Calculated properties

neutral Na atom interacting with a neutral W atom in vacuum, head-on impact, CM-frame energies, lowest electronic state obtained | scalar-relativistic ωB97M-V (remark: not checked against measurements) | closest-approach distance at 300 eV 0.740 Å | closest-approach distance at 1000 eV 0.527 Å | closest-approach distance at 3000 eV 0.3621 Å
neutral Zn atom interacting with a neutral Pb atom in vacuum, head-on impact, CM-frame energies, lowest electronic state obtained | scalar-relativistic Hartree-Fock (remark: not checked against measurements; lacks spin-orbit coupling, which matters here) | closest-approach distance at 1 eV 2.233 Å | closest-approach distance at 3 eV 2.005 Å | closest-approach distance at 10 eV 1.715 Å | closest-approach distance at 30 eV 1.444 Å | closest-approach distance at 100 eV 1.165 Å
an isolated pair of neutral N and Re atoms, lowest electronic state found, head-on collision, by centre-of-mass energy | scalar-relativistic r²SCAN (remark: not checked against measurements) | closest-approach distance at 300 eV 0.661 Å | closest-approach distance at 1000 eV 0.4612 Å | closest-approach distance at 3000 eV 0.3111 Å
neutral Tc atom interacting with a neutral Hf atom in vacuum, head-on impact, CM-frame energies, lowest electronic state obtained | scalar-relativistic r²SCAN (remark: not checked against measurements; r2SCAN's free Tc atom has a configuration that isn't the lowest in CCSD(T); lacks spin-orbit coupling, which matters here) | closest-approach distance at 1 eV 1.665 Å | closest-approach distance at 3 eV 1.614 Å | closest-approach distance at 10 eV 1.505 Å | closest-approach distance at 30 eV 1.351 Å | closest-approach distance at 100 eV 1.138 Å
an isolated pair of neutral Ba and La atoms, lowest electronic state found, head-on collision, by centre-of-mass energy | scalar-relativistic r²SCAN (remark: not checked against measurements) | closest-approach distance at 300 eV 1.032 Å | closest-approach distance at 1000 eV 0.750 Å | closest-approach distance at 3000 eV 0.538 Å
neutral Ar atom interacting with a neutral Ag atom in vacuum, head-on impact, CM-frame energies, lowest electronic state obtained | scalar-relativistic Hartree-Fock (remark: not checked against measurements) | closest-approach distance at 1 eV 2.366 Å | closest-approach distance at 3 eV 2.001 Å | closest-approach distance at 10 eV 1.658 Å | closest-approach distance at 30 eV 1.365 Å | closest-approach distance at 100 eV 1.054 Å | closest-approach distance at 300 eV 0.812 Å
neutral Y atom interacting with a neutral Te atom in vacuum, head-on impact, CM-frame energies, lowest electronic state obtained | scalar-relativistic r²SCAN (remark: not checked against measurements) | closest-approach distance at 1000 eV 0.702 Å | closest-approach distance at 3000 eV 0.4955 Å
neutral Te atom interacting with a neutral Hf atom in vacuum, head-on impact, CM-frame energies, lowest electronic state obtained | scalar-relativistic Hartree-Fock (remark: not checked against measurements) | closest-approach distance at 300 eV 0.996 Å | closest-approach distance at 1000 eV 0.742 Å | closest-approach distance at 3000 eV 0.546 Å
an isolated pair of neutral Rh and Lu atoms, lowest electronic state found, head-on collision, by centre-of-mass energy | scalar-relativistic r²SCAN (remark: not checked against measurements) | closest-approach distance at 1 eV 1.675 Å | closest-approach distance at 3 eV 1.630 Å | closest-approach distance at 10 eV 1.522 Å | closest-approach distance at 30 eV 1.362 Å | closest-approach distance at 100 eV 1.142 Å | closest-approach distance at 300 eV 0.931 Å
neutral Br atom interacting with a neutral Pd atom in vacuum, head-on impact, CM-frame energies, lowest electronic state obtained | scalar-relativistic MP2 (remark: not checked against measurements; less sure, as one determinant describes the pair poorly) | closest-approach distance at 3000 eV 0.4643 Å
neutral Ti atom interacting with a neutral Br atom in vacuum, head-on impact, CM-frame energies, lowest electronic state obtained | scalar-relativistic Hartree-Fock (remark: not checked against measurements) | closest-approach distance at 1000 eV 0.547 Å | closest-approach distance at 3000 eV 0.3811 Å
neutral He atom interacting with a neutral Sr atom in vacuum, head-on impact, CM-frame energies, lowest electronic state obtained | scalar-relativistic ωB97M-V (remark: not checked against measurements) | closest-approach distance at 1 eV 1.998 Å | closest-approach distance at 3 eV 1.620 Å | closest-approach distance at 10 eV 1.269 Å | closest-approach distance at 30 eV 0.950 Å | closest-approach distance at 100 eV 0.647 Å | closest-approach distance at 300 eV 0.4362 Å